Simulation summary

When an O vacancy plus added NH near the interface between amorphous HfO<sub>2</sub> and the amorphous In<sub>2</sub>O<sub>3</sub> beneath it (d<sub>int</sub> = 1.3 Å (in a-In<sub>2</sub>O<sub>3</sub>, from interface #1)) is calculated with r²SCAN (remark: one site in one model; a nearby site is lower; a lower state of another sort isn't counted; a lower structure may be missing; the passivant doesn't stay bonded at the defect; includes a wider rearrangement of the stack; not checked against measurements), the NH binding energy referenced to the free radical (E<sub>F</sub> at the valence band edge E<sub>V</sub> of amorphous In<sub>2</sub>O<sub>3</sub>, positive if favorable) is 3.59 eV and the NH binding energy referenced to the isolated radical (Fermi level at the center of the amorphous In<sub>2</sub>O<sub>3</sub> bandgap, positive if favorable) is 2.47 eV.

We ran HISS on an O vacancy plus added NH near the interface between amorphous SiO<sub>2</sub> and the amorphous InGaZnO<sub>4</sub> beneath it (d<sub>int</sub> = 6.4 Å (in a-InGaZnO<sub>4</sub>, from interface #1)) (remark: one site in one model; a nearby site is lower; a lower state of another sort isn't counted; a lower structure may be missing; the passivant doesn't stay bonded at the defect; includes a wider rearrangement of the stack; an unsure charge correction; not checked against measurements) and found that its E<sub>B</sub> vs. free NH radical, positive if bound, constant charge +2 is 2.46 eV, its NH binding energy referenced to the free radical (E<sub>F</sub> at the valence band edge E<sub>V</sub> of amorphous InGaZnO<sub>4</sub>, positive if favorable) is 6.90 eV and its NH binding energy referenced to the isolated radical (Fermi level at the center of the amorphous InGaZnO<sub>4</sub> bandgap, positive if favorable) is 3.61 eV.

We ran r²SCAN on an O vacancy with added NH near the interface of amorphous Al2O3 on bixbyite In2O3(001) (0.0 Å from interface 1, on the bixbyite In<sub>2</sub>O<sub>3</sub> side) (remark: one site in one model; not checked against measurements) and found that its E<sub>B</sub> vs. free NH radical, positive if bound, constant charge +1 is 4.18 eV, its E<sub>B</sub> vs. free NH radical, positive if bound, constant charge 0 is 5.43 eV, its binding energy (positive if bound) relative to a free NH radical (Fermi level at the VBM of bixbyite In2O3) is 2.47 eV, its binding energy (positive if bound) relative to a free NH radical (Fermi level at mid-gap of bixbyite In2O3) is 4.13 eV and its binding energy (positive if bound) relative to a free NH radical (Fermi level at the CBM of bixbyite In2O3) is 5.43 eV.

We ran HSE on an O vacancy plus added NH near the interface between amorphous Al<sub>2</sub>O<sub>3</sub> and the amorphous InGa<sub>3</sub>Zn<sub>2</sub>O<sub>8</sub> beneath it (d<sub>int</sub> = 0.7 Å (in a-Al<sub>2</sub>O<sub>3</sub>, from interface #1)) (remark: one site in one model; includes a wider rearrangement of the stack; not checked against measurements) and found that its E<sub>B</sub> vs. free NH radical, positive if bound, constant charge +1 is 4.10 eV and its E<sub>B</sub> vs. free NH radical, positive if bound, constant charge 0 is 7.04 eV.

We ran HSE on an O vacancy with added NH near the interface of amorphous HfO2 on amorphous In3GaZn2O8 (0.5 Å into the amorphous In3GaZn2O8 from interface 1) (remark: one site in one model; a lower structure may be missing; not checked against measurements) and found that its NH binding energy referenced to the isolated radical (Fermi level at the center of the amorphous In<sub>3</sub>GaZn<sub>2</sub>O<sub>8</sub> bandgap, positive if favorable) is 3.26 eV.

When an O vacancy plus added NH near the interface between amorphous HfO<sub>2</sub> and the amorphous InGa<sub>3</sub>Zn<sub>2</sub>O<sub>8</sub> beneath it (d<sub>int</sub> = 0.2 Å (in a-HfO<sub>2</sub>, from interface #1)) is calculated with HISS (remark: one site in one model; not checked against measurements), the E<sub>B</sub> vs. free NH radical, positive if bound, constant charge 0 is 4.77 eV.

When an O vacancy plus added NH near the interface between amorphous Al<sub>2</sub>O<sub>3</sub> and the amorphous InGaZnO<sub>4</sub> beneath it (d<sub>int</sub> = 6.4 Å (in a-InGaZnO<sub>4</sub>, from interface #1)) is calculated with r²SCAN (remark: one site in one model; not checked against measurements), the E<sub>B</sub> vs. free NH radical, positive if bound, constant charge 0 is 3.61 eV.

We ran HSE on an O vacancy with added NH near the interface of amorphous Al2O3 on amorphous InGaZn4O7 (0.2 Å into the amorphous Al2O3 from interface 1) (remark: one site in one model; a nearby site is lower; a lower state of another sort isn't counted; the passivant doesn't stay bonded at the defect; not checked against measurements) and found that its E<sub>B</sub> vs. free NH radical, positive if bound, constant charge +1 is 3.88 eV.

We ran HSE on an O vacancy with added NH near the interface of amorphous Al2O3 on amorphous In3GaZn2O8 (0.4 Å into the amorphous Al2O3 from interface 1) (remark: one site in one model; a lower structure may be missing; not checked against measurements) and found that its NH binding energy referenced to the free radical (E<sub>F</sub> at the valence band edge E<sub>V</sub> of amorphous In<sub>3</sub>GaZn<sub>2</sub>O<sub>8</sub>, positive if favorable) is -1.79 eV, its NH binding energy referenced to the isolated radical (Fermi level at the center of the amorphous In<sub>3</sub>GaZn<sub>2</sub>O<sub>8</sub> bandgap, positive if favorable) is 0.48 eV and its E<sub>bind</sub> relative to a free NH radical (Fermi energy at the CBM of amorphous In<sub>3</sub>GaZn<sub>2</sub>O<sub>8</sub>, positive for exothermic binding) is 2.74 eV.

When a regular Si-Si bond with added NH near the interface of Si4O5N2 on Si(001) (1.0 Å into the Si from interface 1) is calculated with r²SCAN (remark: one site in one model; a lower structure may be missing; not checked against measurements), the E<sub>B</sub> vs. free NH radical, positive if bound, constant charge 0 is 5.38 eV, the binding energy (positive if bound) relative to a free NH radical (Fermi level at the VBM of Si) is 5.38 eV, the binding energy (positive if bound) relative to a free NH radical (Fermi level at mid-gap of Si) is 5.38 eV and the binding energy (positive if bound) relative to a free NH radical (Fermi level at the CBM of Si) is 5.38 eV.

We ran r²SCAN on an O vacancy plus added NH near the interface between amorphous HfO<sub>2</sub> and the amorphous InGaZn<sub>4</sub>O<sub>7</sub> beneath it (d<sub>int</sub> = 0.2 Å (in a-HfO<sub>2</sub>, from interface #1)) (remark: one site in one model; the defect moves or rebonds away from this site; a lower structure may be missing; the passivant doesn't stay bonded at the defect; includes a wider rearrangement of the stack; not checked against measurements) and found that its NH binding energy referenced to the free radical (E<sub>F</sub> at the valence band edge E<sub>V</sub> of amorphous InGaZn<sub>4</sub>O<sub>7</sub>, positive if favorable) is 2.36 eV and its NH binding energy referenced to the isolated radical (Fermi level at the center of the amorphous InGaZn<sub>4</sub>O<sub>7</sub> bandgap, positive if favorable) is 1.57 eV.